With r2SCAN+U, we obtain for nickel orthotitanate (Fd-3m) a bulk modulus of 196 GPa. Calculations on CaTi$_2$SnO$_6$ (Amm2) with r2SCAN+rVV10 yield a bulk modulus of 100 GPa. With r2SCAN+U, we obtain for Cr$_2$(PO$_4$)(P$_2$O$_7$) (C2/c) a bulk modulus of 91 GPa. With r2SCAN meta-GGA, we obtain for gadolinium ruthenate (Fd-3m) a bulk modulus of 206 GPa. With GGA-PBEsol, we obtain for rock-salt scandium monoselenide a bulk modulus of 92 GPa. With r2SCAN+rVV10, we obtain for NdMgBi$_2$ (P4/nmm) (no spin) a bulk modulus of 50 GPa. Calculations on Ca$_2$IrO$_5$ (Pnma) with r2SCAN meta-GGA yield a bulk modulus of 94 GPa. Calculations on Fe$_4$CoGe (P4/mmm) with r2SCAN meta-GGA yield a bulk modulus of 161 GPa.